bare, unpassivated (0001) surface of the α polymorph of Al2O3, Cl atom (bonded to Hf, and to Al of the surface; Cl-Hf 2.59 Å, Cl-surface Al 2.27 Å; one of 2 alike) of intact adsorbed HfCl4, θ = 0.73 nm⁻² by PBEsol ΔSCF on r²SCAN+rVV10 geometries (remark: its lab check passed, but had no case like this; at best metastable, as a reacted form is lower) => Cl 2p3/2 core-electron binding energy (CEBE) from the adsorbate-free substrate's vacuum level on a scale anchored to one measured line 204.63 eV
pristine (101) facet of anatase TiO2, Cl atom (bonded to Mo) of intact adsorbed MoO2Cl2, θ = 0.86 nm⁻² by HSE06 ΔSCF on r²SCAN+rVV10 geometries (remark: its lab check passed, but had no case like this; partly dissociated, with a bond stretched by over 18%) => Cl 2p3/2 core-electron binding energy (CEBE) from the adsorbate-free substrate's vacuum level on a scale anchored to one measured line 204.50 eV
clean Ru(0001), Cl atom (bonded to Ti, and to 2 Ru of the surface; one of 2 alike) of intact adsorbed TiCl4, θ = 0.99 nm⁻² by r²SCAN ΔSCF on r²SCAN+rVV10 geometries (remark: its lab check passed, but had no case like this) => Cl 2p3/2 XPS peak position on a Fermi-referenced binding-energy scale calibrated with one measured line 198.93 eV
hydroxylated monoclinic HfO2 (-111) facet with 2.3 terminal OH and 2.3 μ-OH groups per nm², Cl atom (bonded to Hf of the surface) of reacted HCl (split into Cl (on Hf) and H (on O)), θ = 0.76 nm⁻² by HSE06 ΔSCF on r²SCAN+rVV10 geometries (remark: its lab check passed, but had no case like this; other products may be lower) => Cl 2p3/2 core-electron binding energy (CEBE) from the adsorbate-free substrate's vacuum level on a scale anchored to one measured line 202.85 eV
bare W(110), Cl atom (in BCl; bonded to B) of reacted BCl3 (split into BCl (on W) and 2 × Cl (on W)), coverage 0.88 per nm² by PBEsol ΔSCF on r²SCAN+rVV10 geometries (remark: its lab check passed, but had no case like this; other products may be lower) => Cl 2p3/2 XPS peak position on a Fermi-referenced binding-energy scale calibrated with one measured line 198.51 eV
clean Ir(111), Cl atom (bonded to B) of intact adsorbed BCl3, θ = 0.98 nm⁻² by RPBE ΔSCF on r²SCAN+rVV10 geometries (remark: its lab check passed, but had no case like this; at best metastable, as a reacted form is lower) => Cl 2p3/2 XPS peak position on a Fermi-referenced binding-energy scale calibrated with one measured line 198.56 eV
bare a-InGaZnO4 surface, Cl atom (bonded to Si; Cl-Si 2.12 Å; one of 3 alike) of intact adsorbed Si2Cl6, θ = 0.86 nm⁻² by HSE06 ΔSCF on r²SCAN+rVV10 geometries (remark: its lab check passed, but had no case like this; one small patch, and a learned potential made the glass; at best metastable, as a reacted form is lower) => Cl 2p3/2 core-electron binding energy (CEBE) from the adsorbate-free substrate's vacuum level on a scale anchored to one measured line 205.01 eV
clean Al(111), Cl atom (bonded to Al of the surface) of reacted SiH2Cl2 (split into ClH2Si (on Al) and Cl (on Al)), θ = 0.91 nm⁻² by r²SCAN ΔSCF on r²SCAN+rVV10 geometries (remark: its lab check passed, but had no case like this; other products may be lower) => Cl 2p3/2 XPS peak position on a Fermi-referenced binding-energy scale calibrated with one measured line 198.26 eV